Computed values

At the transition-state theory on RPBE//r2SCAN+rVV10 level, the etch step (*O)3Si(SH) + H2O(g) → (*O)2Si(OH)(SH) + *OH (H2O breaking the Si-O back bond) on α-cristobalite SiO2(101) slab terminated by 4.9 single Si–OH groups per nm² of surface (in-plane cell area of 1.63 nm²) (remark: r2SCAN+rVV10 missed its lab check on barriers) shows a log10 of the forward rate constant (s⁻¹) at 25 °C, starting from the adsorbed reactant of -21.9, a log10 of the forward rate constant (s⁻¹) at 250 °C, starting from the adsorbed reactant of -7.3 and a log10 of the forward rate constant (s⁻¹) at 600 °C, starting from the adsorbed reactant of 0.5.

According to transition-state theory on r2SCAN+rVV10, the reaction N-H* + B(OEt)3 → N-B(OEt)2* + EtOH (first ligand exchange) on β-phase Si3N4(0001) at coverages of 6.0 NH2 nm⁻² and 6.0 NH nm⁻² (simulation cell of area 1.50 nm²) (remark: this method missed its lab check on barriers) has a log_10 k(100 °C) for barrier crossing by the adsorbed reactant (k in s⁻¹) of -3.5, a log_10 k(200 °C) for barrier crossing by the adsorbed reactant (k in s⁻¹) of -0.2, a log_10 k(300 °C) for barrier crossing by the adsorbed reactant (k in s⁻¹) of 2.0 and a log_10 k(400 °C) for barrier crossing by the adsorbed reactant (k in s⁻¹) of 3.5.